First-principles data

With HSE06, we obtain for PtRh4 in I4/m a density of states N(E) averaged over approximately EF ± 0.2 eV of 0.959 states/eV per atom.

With N12-SX, we obtain for CeCs2Cl6 in P-3m1 a calculated electronic band gap of 3.97 eV.

Calculations on the (0001) facet of CoSr3C3N3 in P63/m (10.7 Å film) with r2SCAN yield a valence band maximum below the vacuum level of 2.18 eV.

With rev-vdW-DF2, we obtain for a freestanding sheet of Sn2S3Se in Cm (2 layers) (remark: doubtful) a CBM effective mass of 0.38 mₑ.

With r²SCAN+SOC, we obtain for Al replacing Ga (Al_Ga) in GaAu3Sr2 in Pmm2 (1 in 4) a density of states N(E) averaged over approximately EF ± 0.4 eV of 0.499 states/eV per atom.

Calculations on TlHg2WF6 in Immm with r²SCAN+SOC yield a calculated electronic band gap of 0.00 eV.

Calculations on the (010) facet of CuNiYLa in Amm2 (5.6 Å film) with r2SCAN yield a density of states N(E) averaged over approximately EF ± 0.2 eV of 0.896 states/eV per atom.

Calculations on neutral vanadium on the Ta site in Ta2NbV2C5 in R-3m (40-atom cell) with HSE06 (remark: doubtful: the cells may differ in a second way, such as a distortion that only some of them made, so their differences needn't come from the stated change) yield a density of states N(E) averaged over approximately EF ± 0.4 eV of 0.308 states/eV per atom.